polar orthorhombic Hf$_{0.5}$Zr$_{0.5}$O$_{2}$ (space group Pca2₁), coherent with the (111) plane of the polar phase at -2% biaxial strain, in its own most stable orientation, one SQS supercell (Hf$_{16}$Zr$_{16}$O$_{64}$) by DFT (r2SCAN) (remark: not checked against measurements) → total energy relative to the ferroelectric orthorhombic (Pca2_1) film -0.4 meV per formula unit